1. monoclinic ordered CdBr$_{1.5}$Cl$_{1.5}$ (C2), under an applied pressure of 0.5 GPa: DFT (PBEsol) volume change -15.32 %
2. CdS (P63mc), at 3 GPa: DFT (PBEsol) volume change -4.309 %
3. hcp Rh (P6$_{3}$/mmc), under an applied pressure of 12 GPa: r2SCAN meta-GGA volume change -3.811 %
4. rhombohedral Sc$_{2}$In$_{2}$AlN$_{5}$ (R$\bar{3}$m), under an applied pressure of 3 GPa: r2SCAN meta-GGA volume change -1.367 %